Calculated properties

formula & case & method & remark & E$_{seg}$ at the most stable site vs. the same site type in bulk Al$_{3}$Sc (negative if bound) [eV] \\
\hline
Si substituting for Sc at the Σ3 (112)[1-10] symmetric tilt grain boundary in L12 Al3Sc & segregant areal density 0.61 nm^-2 & RPBE & not checked against measurements & -1.80 \\